First-principles data

Calculations on ordered Mg₀.₇₅Zn₀.₂₅O (space group Cmmm, no. 65) ((001) in-plane biaxial strain of +2%) with HSE06 yield a theoretical band gap of 4.95 eV.
Calculations on AgMgBa (space group P4/nmm, no. 129) with LDA (remark: doubtful: it includes the strain energy of another functional's geometry) yield an energy of formation of -0.18 eV per atom.
Calculations on ScIn3Se4Te2 (space group Cm) with HSE06+D3(BJ) yield a theoretical smallest direct gap of 0.489 eV.
Calculations on GaTi₂Hf (space group P4/mmm, no. 123) with PBEsol yield a volume of 16.9 Å³ per atom.
With SevenNet-l3i5 (machine-learned potential), we obtain for RuSc₂PbO₆ (space group R3, no. 146) ((0001) in-plane biaxial strain of +2%) an energy relative to the unstrained cell of 6.965 meV/atom and a mean in-plane stress, positive in tension of 4.301 GPa.
Calculations on Al₂CuCo (space group Imm2, no. 44) with HSEsol (remark: without LO-TO splitting) yield a top optical phonon of 407 cm⁻¹.
With HSE06+D3(BJ), we obtain for Hf₄Si₂AsPTe₄ (space group I-42m, no. 121) a theoretical band gap of 0.00 eV.
Calculations on Al₄Ga₂P₃As₃ (space group P3m1, no. 156) with PBEsol (remark: without LO-TO splitting) yield a top optical phonon of 451 cm⁻¹.